crystal, space group, system, functional, remark, result
As2AlB3N6, P3m1, under 2 GPa, PBEsol+D3(BJ), -, density of states N(E) averaged over approximately E_F ± 0.4 eV 0.186 states/eV per atom
ZrNb4VN6, P3m1, at 4 GPa, GGA-PBE, -, density of states N(E) averaged over approximately E_F ± 0.4 eV 0.524 states/eV per atom
HfCo6Ge4Si2, P-6m2, -, GGA-PBEsol, -, density of states N(E) averaged over approximately E_F ± 0.4 eV 0.667 states/eV per atom
MnFe5Se6, P-3m1, -, GGA-PBE, -, density of states N(E) averaged over approximately E_F ± 0.4 eV 1.025 states/eV per atom; spin polarization near the Fermi level -1.54 %; largest on-site spin moment 2.752 μ_B
AuCu5Sn6, C2/m, -, GGA-PBE, -, density of states N(E) averaged over approximately E_F ± 0.4 eV 0.357 states/eV per atom
ordered W0.125Mo0.875N, P3m1, -, LDA, -, density of states N(E) averaged over approximately E_F ± 0.4 eV 0.384 states/eV per atom
Co3Zn2, R-3m, spin-unpolarized, LDA, -, density of states N(E) averaged over approximately E_F ± 0.4 eV 1.552 states/eV per atom
LiCo2S2O2, Cm, -, LDA, doubtful, density of states N(E) averaged over approximately E_F ± 0.4 eV 0.560 states/eV per atom
Pd4Cu5Sn3, P3m1, at the lattice parameters of Ni4Cu5Sn3, r²SCAN, -, density of states N(E) averaged over approximately E_F ± 0.4 eV 0.290 states/eV per atom
Zr4CoNi3Si4, Pm, -, MS2, -, density of states N(E) averaged over approximately E_F ± 0.4 eV 0.495 states/eV per atom
Mg10TlAl, C2, at the lattice parameters of Mg10TlIn, revTPSS, -, density of states N(E) averaged over approximately E_F ± 0.4 eV 0.403 states/eV per atom
W2MoReTe8, Pm, under 6 GPa, PBE+D3(BJ), -, density of states N(E) averaged over approximately E_F ± 0.4 eV 0.402 states/eV per atom
ordered WGe0.5Si1.5, C2/m, -, RPBE, -, density of states N(E) averaged over approximately E_F ± 0.4 eV 0.158 states/eV per atom
ZrAl5C6, C2/m, -, GGA-PBE, -, density of states N(E) averaged over approximately E_F ± 0.4 eV 0.528 states/eV per atom
NbTi2W3N6, P3m1, under 10 GPa, SCAN, -, density of states N(E) averaged over approximately E_F ± 0.4 eV 0.374 states/eV per atom
W2V2S5Te3, Cm, +2.4% biaxial strain in the (100) plane, PBE+D3(BJ), -, density of states N(E) averaged over approximately E_F ± 0.4 eV 0.441 states/eV per atom; strain energy E_s 12.01 meV/atom; direction-averaged in-plane stress σ_ip (positive for tension) 4.289 GPa